Compound & Space group & Method & E$_{form}$ [eV/atom] \\
\hline
tetragonal tantalum iridium gallium antimonide Ta$_{2}$Ir$_{2}$GaSb & I-42d & r²SCAN & -0.65 \\
Sc11Rh4Ga9 & Cmmm & r²SCAN & -0.80 \\
monoclinic Ca$_{2}$GeSe$_{4}$ & P2$_{1}$ & r2SCAN+rVV10 & -1.41 \\
monoclinic La$_{2}$RhGa$_{3}$ intermetallic & Cm & r²SCAN & -0.77 \\
Tl2GeAs2S6 & P-3 & r2SCAN+rVV10 & -0.32 \\
In & Im-3m & r²SCAN & 0.02 \\
Mn(SO4)2 & C2/m & r2SCAN+U+rVV10 & -1.47 \\
cubic rubidium europium fluoride RbEu$_{3}$F$_{10}$ & Fm-3m & r²SCAN & -3.87 \\
triclinic sodium silver fluoride Na$_{2}$Ag$_{3}$F$_{8}$ & P-1 & r²SCAN & -1.78 \\
dicesium hexachloroiridate & Fm-3m, #225 & r2SCAN+rVV10 & -1.55 \\
Pr3RuCl3 & Pnma & r2SCAN+rVV10 & -1.70 \\
trigonal barium strontium rhodium oxide Ba$_{3}$SrRh$_{2}$O$_{9}$ & P-3m1 & r²SCAN & -2.07 \\